First-principles data

Formula & Space group & Case & Theory & Remark & Result \\
\hline
CaAlF6 & Fm-3m & - & vdW-DF3-opt1 & - & DOS near EF (about ±0.2 eV) 1.359 states/eV per atom \\
intermetallic RuAl3 & #223 & - & WC & - & DOS near EF (about ±0.2 eV) 0.350 states/eV per atom \\
Pd4AgAl5 & P4/mmm & - & AM05 & - & DOS near EF (about ±0.2 eV) 0.292 states/eV per atom \\
intermetallic CaTi2Ir2 & #139 & - & LDA & - & DOS near EF (about ±0.2 eV) 0.842 states/eV per atom \\
Gd2BiO2 & I4/mmm & +2% biaxial strain in the (001) plane & HSE06 & - & DOS near EF (about ±0.2 eV) 0.112 states/eV per atom; spin polarization P close to the Fermi level -1.83 %; largest atomic spin magnetic moment 6.938 Bohr magnetons; elastic strain energy 8.992 meV per atom; mean in-plane stress (negative in compression) 3.330 GPa \\
fluorite-type cobalt disilicide & #225 & +4.5% shear, axes [110] and [001] & HSE06 & - & DOS near EF (about ±0.2 eV) 0.265 states/eV per atom; average Fermi velocity 9.453 10⁵ m/s; elastic strain energy 8.039 meV per atom; τ_shear 4.359 GPa \\
intermetallic SrNi2Al & #166 & - & r2SCAN+rVV10 & - & DOS near EF (about ±0.2 eV) 0.558 states/eV per atom; average Fermi velocity 4.251 10⁵ m/s \\
intermetallic NiCu7 & #225 & keeping the PdCu7 lattice & AM05 & - & DOS near EF (about ±0.2 eV) 0.335 states/eV per atom; largest atomic spin magnetic moment 0.000 Bohr magnetons \\
LuTaGe4 (lutetium tantalum germanide) & #38 & - & PBEsol & doubtful: it relaxed to a cell whose proportions differ from the given one's by over 8% & DOS near EF (about ±0.2 eV) 0.282 states/eV per atom; modulus of rigidity (Hill average) 70.36 GPa; Hill Young's modulus EH 174.2 GPa; Hill-averaged Poisson ratio 0.238; longitudinal sound velocity vl (polycrystalline) 4.482 km/s; vt (polycrystal) 2.629 km/s \\
Zn3Ag3Al2 & P-62m & - & optB88-vdW & - & DOS near EF (about ±0.2 eV) 0.325 states/eV per atom \\
intermetallic ZrAuZn & #194 & - & HSE06 & - & DOS near EF (about ±0.2 eV) 0.442 states/eV per atom \\
intermetallic Mg2AuRh & #123 & - & HISS+SOC & - & DOS near EF (about ±0.2 eV) 0.184 states/eV per atom \\
intermetallic HfZrPdZn & #99 & - & optB88-vdW & - & DOS near EF (about ±0.2 eV) 0.867 states/eV per atom; average Fermi velocity 2.931 10⁵ m/s \\
intermetallic Sc4Au3In & #166 & (10-10) in-plane biaxial strain of +1% & r2SCAN+SOC & - & DOS near EF (about ±0.2 eV) 0.668 states/eV per atom; elastic strain energy 1.938 meV per atom; mean in-plane stress (negative in compression) 1.497 GPa \\
Hf3ZrO2S2 & P3m1 & - & r²SCAN & - & DOS near EF (about ±0.2 eV) 0.323 states/eV per atom \\
Ti2CSb & #166 & - & r²SCAN & - & DOS near EF (about ±0.2 eV) 0.808 states/eV per atom; average Fermi velocity 3.978 10⁵ m/s; direction-averaged Drude plasma frequency 5.441 eV; ab-plane unscreened plasma frequency 6.173 eV; bare c-axis plasma frequency ωp,c 3.548 eV; orientation-averaged ρλ product 8.627 10⁻¹⁶ Ω m² \\
Rh2Ni3 & Immm & - & HSE03 & doubtful: the cell isn't fully relaxed & DOS near EF (about ±0.2 eV) 0.513 states/eV per atom; spin polarization P close to the Fermi level -54.58 %; largest atomic spin magnetic moment 1.089 Bohr magnetons \\
Ta2NbCN2 & #6 & - & TM & - & DOS near EF (about ±0.2 eV) 0.224 states/eV per atom \\
intermetallic Nb6IrSn & #200 & - & r2SCAN+SOC & - & DOS near EF (about ±0.2 eV) 1.000 states/eV per atom \\
YZrLi2 & Fm-3m & - & rev-vdW-DF2 & - & DOS near EF (about ±0.2 eV) 1.374 states/eV per atom; average Fermi velocity 2.272 10⁵ m/s \\
intermetallic AuAg2Zn & #123 & - & rMS-RPBEl & - & DOS near EF (about ±0.2 eV) 0.282 states/eV per atom; average Fermi velocity 10.91 10⁵ m/s \\
HfNb3C2N2 & #156 & - & LDA & - & DOS near EF (about ±0.2 eV) 0.434 states/eV per atom \\
AuInSe2 (gold indium selenide) & #160 & - & vdW-DF-cx & - & DOS near EF (about ±0.2 eV) 0.258 states/eV per atom; average Fermi velocity 3.657 10⁵ m/s \\
PtV2Si2 (platinum vanadium silicide) & #127 & - & r²SCAN & - & DOS near EF (about ±0.2 eV) 0.791 states/eV per atom \\